DFT results

Formula	Space group	Theory	Theoretical direct gap Eg^dir [eV]
AgInI4	I-4	HSE	2.99